Computed values

pristine TiN(100), reaction [C4H9S]* + Si2Cl6 → Cl* + [C4H9S]Si(SiCl3)Cl2 at a full inhibitor layer of butanethiol (bound by BuSH → C4H9S* + ½ H2; 5.6 per nm²), less one molecule per cell,, supercell area 1.78 nm², p_gas = 10 Pa
functional: transition-state theory on optB88-vdW//r²SCAN+rVV10
remark: not checked against measurements; other bonds change too; the reference layer relaxed to a lower form; with estimated vibrations
log10 of the reverse rate constant in s⁻¹ (400 °C): 1.1

bare Cu(111), reaction C4H11O3Si* + H2 → Si(nBu)(OH)3 + H* at a full inhibitor layer of butyltrihydroxysilane (bound by Si(nBu)(OH)3 → SiC4H11O3* + ½ H2; 5.4 per nm²), 1.48 nm² cell, gas at 10 Pa
functional: transition-state theory on optB88-vdW//r²SCAN+rVV10
remark: r2SCAN+rVV10 missed its lab check on layers' densities and losses; may be too slow, as its settled product isn't used; the reference surface relaxed to a lower form; the saddle may be that of another motion; the top comes before the co-reactant splits
log10 of the reverse rate constant in s⁻¹ (250 °C): 6.1
log10 of the reaction probability per collision (250 °C): -15.4

a-HfO2 slab with 6.7 surface OH per nm², reaction [C6H6N]* + GaCl3 → Cl* + [C6H6N]GaCl2 at a full inhibitor layer of aniline (bound by aniline + OH* → C6H6N* + H2O; 4.2 per nm²), supercell area 1.19 nm², p_gas = 10 Pa
functional: transition-state theory on optB88-vdW//r²SCAN+rVV10
remark: not checked against measurements; from a constrained structure, not a true saddle; in the adsorbed product the ligand only bridges to the surface; one patch of a glass that a learned potential made; the top may be a constrained point on the way into the layer; with estimated vibrations
log10 of the reverse rate constant in s⁻¹ (250 °C): 2.6

W(110) (clean surface), reaction Hf(NMe2)4 → C8H23HfN4* + H* (by C-H scission; Hf(NMe2)4 = tetrakis(dimethylamido)hafnium) at a full inhibitor layer of pentanenitrile (bound by BuCN → C5H8N* + ½ H2; 2.7 per nm²), less one molecule per cell,, supercell area 1.48 nm², p_gas = 10 Pa
functional: transition-state theory on optB88-vdW//r²SCAN+rVV10
remark: not checked against measurements; an unconfirmed saddle; other bonds change too; with estimated vibrations
log10 of the reverse rate constant in s⁻¹ (250 °C): 0.9